Calculated properties

Within DFT-r2SCAN, YPd2CuAl4 intermetallic [R-3m, rhombohedral] is found to have an electronic density of states at the Fermi level N(EF) of 0.33 per eV per atom.

RbNiVO4 (rubidium nickel vanadium oxide) [R-3, rhombohedral] was studied in r²SCAN+U, where its conduction-band effective mass equals 6.10 m_0.

FrAuI3 (francium gold iodide) [I4/mmm, tetragonal] was studied in r²SCAN+rVV10, where its Au 5d PDOS per atom integrated over occupied states equals 9.5, its normalized first moment of the occupied Au 5d projected density of states about the VBM equals -3.61 eV, its I 5p PDOS per atom integrated over occupied states equals 5.4 and its normalized first moment of the occupied I 5p projected density of states about the VBM equals -1.78 eV.

Within DFT-r2SCAN, AcCdPO [P4/nmm, tetragonal] is found to have an in-plane (ab) hole effective mass of 0.37 m_0 and a m*h,∥c of 2.5 m_0.

PaGeV2O8 [Cmm2, orthorhombic] was studied in r²SCAN+U shifted to the HSE06 gap, where its refractive index extrapolated to infinite wavelength equals 2.27, its ε∞ equals 5.17, its n(589 nm) equals 2.39, its zero-frequency electronic birefringence Δn(0) equals 0.075, its birefringence Δn at 589 nm equals 0.087 and its direct absorption onset at α = 1 μm⁻¹ equals 2.63 eV.

Within DFT-HSE06, C5H5Ag2Cl2NS [P2_1/c, monoclinic] is found to have a calculated direct band gap of 2.78 eV and a calculated Eg^SOC of 2.75 eV.

Ra2LuAmO6 (radium lutetium americium oxide) [Fm-3m, cubic] was studied in DFT-r2SCAN, where its energy above the hull (EAH) equals 0.0 meV atom⁻¹, its E_coh per atom equals 5.81 eV/atom, its ρ equals 9.82 g/cm3 and its formation energy E_f calculated with spin–orbit coupling (SOC) equals -3.204 eV/atom.

KLiSnSe2 (potassium lithium tin selenide) [C2/m, monoclinic] was studied in r²SCAN+rVV10, where its hole effective mass at 7° from the a* axis equals 0.86 m_0, its hole effective mass at 7° from the c axis equals 1.5 m_0 and its effective hole mass parallel to b equals 4.2 m_0.